DFT (r2SCAN) predicts that orthorhombic Br2 I4 Li5 Na1 (Cmmm) has an average electron effective mass of 0.33 m_0. DFT (PBEsol) gives Ta2W5 (R-3m) a density of states within about 0.2 eV of the Fermi energy of 0.382 states/eV per atom, a shear modulus (VRH average) of 127.1 GPa, an E_Hill of 332.7 GPa, a C11 of 458.0 GPa, a C12 of 203.2 GPa and a C13 of 215.5 GPa. Stillinger-Weber (force field) gives trigonal Cd1 Hg1 Se3 Zn1 (P3m1) (remark: without LO-TO splitting) a highest optical phonon frequency at Γ of 314 cm-1. optB88-vdW gives tetragonal Au2 S4 Sn1 Zn1 (I-42m) a cell volume per atom of 23.2 Å³/atom. HISS predicts that Ba2Sr2AsBiO (Imm2) has a bulk modulus of 39 GPa. hybrid DFT (HSE06) predicts that orthorhombic Al1 In3 N1 Sb3 (Amm2) (+3% shear, axes [010] and [001]) has a density of states within about 0.2 eV of the Fermi energy of 0.151 states/eV per atom, a strain-induced change in total energy of 2.468 meV per atom and a tangential stress of 0.906 GPa. hybrid DFT (HSE06) gives tetragonal Cd1 S5 Sr4 (I4/mmm) a Debye temperature (elastic) of 322.4 K. r2SCAN+D4 gives tetragonal Bi3 O2 S3 (I4/mmm) ((001)-plane biaxial strain: +1.6%) a theoretical lowest direct band-gap energy E_dir of 0.540 eV. hybrid DFT (HSE06) predicts that R-phase BiFeO3 (-3% equibiaxial strain in (0001), other strain components zero) has an average nearest-neighbor distance ⟨dNN⟩ of 1.992 Å and a distance from oxygen to the furthest atom in its first coordination sphere of 2.432 Å. HSE06+D3(BJ) gives VS2 (R-3m) (-0.8% biaxial strain in the (0001) plane) a density of states within about 0.2 eV of the Fermi energy of 0.210 states/eV per atom, a spin polarization P close to the Fermi level of -12.87 %, a largest on-site spin moment of 0.942 Bohr magnetons, a strain-induced change in total energy of 41.81 meV per atom and an avg. in-plane stress (+ = tension) of -5.524 GPa. DFT (r2SCAN) predicts that monoclinic Ba1 Ca1 O4 Pd1 (P2/m) has a highest zone-center phonon frequency of the computed cell of 505.8 cm-1 and a ΔE_mix vs. Cmmm Ba2PdO4 and Cmmm Ca2PdO4 of -5.585 meV per atom. vdW-DF2 gives GaTaO4 (Cmmm) (+3% uniaxial strain along [010]) a strain-induced change in total energy of 5.275 meV per atom and a uniaxial stress (tension positive) of 4.728 GPa. DFT (PBEsol) predicts that YAlO3 (Imma) (-3% uniaxial strain along [100], other dimensions held) has a strain-induced change in total energy of 11.51 meV per atom and a uniaxial stress (tension positive) of -12.64 GPa. DFT (PBEsol) gives orthorhombic Ga1 Hf1 Zn2 (F222) a density of states within about 0.4 eV of the Fermi energy of 0.645 states/eV per atom and a highest zone-center phonon frequency of the computed cell of 197.1 cm-1. BEEF-vdW gives rhombohedral Al1 In3 P3 Sb1 (R3m) (+3.38% shear, axes [0001] and [11-20]) a lowest ω_opt(Γ) (< 0 if imaginary) of 31.56 cm-1. WC predicts that tetragonal Hf1 In2 Zn3 (P4/mmm) has a density of states within about 0.2 eV of the Fermi energy of 0.385 states/eV per atom. HSE06+D3(BJ) gives HfSnS3Te (P3m1) (on the lattice of TiSnS3Te) a theoretical band gap Eg of 0.00 eV. SevenNet-0 (machine-learned potential) gives orthorhombic Ag2 O2 S1 (Fdd2) a cell volume per atom of 16.9 Å³/atom. DD-r2SCANH gives Cs2HfF6 (P-3m1) (on the lattice of Fr2HfF6) a theoretical lowest direct band-gap energy E_dir of 12.77 eV. r2SCAN+D3(BJ)-ATM gives rhombohedral Li1 Lu1 O6 Si2 (R-3) a heat of formation of -3.02 eV atom⁻¹. BEEF-vdW predicts that MnAl (P4/mmm) (at 5 GPa) (remark: without LO-TO splitting) has a highest optical phonon frequency at Γ of 360 cm-1. B1WC gives stannite Ag2CdSnS4 a theoretical lowest direct band-gap energy E_dir of 1.203 eV. rSCAN predicts that cubic Si1 Ta3 (Pm-3m) has a density of states within about 0.2 eV of the Fermi energy of 0.894 states/eV per atom and an average vF of 3.187 10⁵ m/s. PET-MAD-S 1.6 (machine-learned potential) gives Mg5ZnS2Se2Te2 (P1) a bulk modulus of 48 GPa. TM predicts that PdCd (Pm-3m) (on the lattice of PdIn) (remark: doubtful) has an average vF of 7.660 10⁵ m/s. DFT-LDA predicts that trigonal In4 N1 Sb3 (P3m1) has a density of states within about 0.2 eV of the Fermi energy of 0.217 states/eV per atom. DFT (r2SCAN) predicts that K3Cu3As2 (R-3m) has a relative permittivity εr (electronic contribution, averaged over directions) of 7.082 and an orientationally averaged refractive index in the long-wavelength limit of 2.661. hybrid DFT (HSE06) gives tetragonal Ge2 Mg1 P4 Zn1 (I-4) (using the MgCdGe2P4 cell parameters) a theoretical lowest direct band-gap energy E_dir of 1.779 eV. MACE-MPA-0 (machine-learned potential) gives cubic Ti1 V1 Zn4 (F-43m) (remark: not the ground state; without LO-TO splitting) a highest optical phonon frequency at Γ of 319 cm-1. EAM (force field) gives Pd4PtAg4 (I4/mmm) (-1% uniaxial strain along [001]) a lowest ω_opt(Γ) (< 0 if imaginary) of 89.62 cm-1. DFT (PBEsol) gives orthorhombic K2 Pt3 Te4 (Fmmm) a cell volume per atom of 29.3 Å³/atom. DFT (PBEsol) predicts that monoclinic Al1 As2 Ga2 P1 (Cm) (remark: doubtful) has an ε(0) of 13.0.